{"compound": "Ga2BP3", "space_group": "Cmc21", "system": "-1.5% uniaxial strain along [010]", "method": "rev-vdW-DF2", "computed band gap [eV]": 1.0}
{"compound": "TiNb2Sn", "space_group": "Ama2", "method": "vdW-DF3-opt1", "density of states within about 0.2 eV of the Fermi level [states/eV per atom]": 1.549}
{"compound": "SrH2PbO2BrCl", "space_group": "Cm", "method": "PBEsol+D3(BJ)", "formation energy [eV/atom]": -1.7}
{"compound": "HfMoSe2Te2", "space_group": "P3m1", "method": "rVV10", "elastic constant C33 [GPa]": 43.23, "elastic constant C44 [GPa]": 14.45, "Poisson's ratio (Hill average)": 0.245}